First-principles data

formula	space group	system	method	remark	result
Li2MgCl4	Cmmm, no. 65	-	r2SCAN+D3(BJ)	-	electron effective mass m* 0.41 mₑ
CdSn4Se5	I4/m, no. 87	-	DFT (PBEsol)	-	mean atomic volume 25.6 Å³/atom
PtPd3	Cmmm, no. 65	-	r2SCAN meta-GGA	-	cell length a 5.534 Å; lattice parameter b 7.828 Å; lattice constant c 2.775 Å; density ρ 14.21 g/cm^3; mean nearest-neighbour distance 2.767 Å
LiNbO3-type ZnTiO3	R3c	+1.6% uniaxial strain along [1-100]	DFT (PBEsol)	-	energy difference ΔE with respect to the unstrained lattice 1.708 meV per atom; stress along the uniaxial loading direction (positive for tension) 3.307 GPa
BaLaPt4	F-43m, no. 216	-	HSE03	-	density of states within about 0.2 eV of the Fermi energy 0.616 states/eV per atom
Ru3Ir	P63/mmc	-	OFR2	-	density of states within about 0.2 eV of the Fermi energy 0.864 states/eV per atom
La2Zn3Ge	Pmm2, no. 25	-	PET-MAD-S 1.6 (machine-learned potential)	without LO-TO splitting	top zone-centre optical mode 186 cm^-1
Cs2CaMnBr6	P-3m1, no. 164	-	r2SCAN+rVV10	-	net spin moment 0.50 μB per atom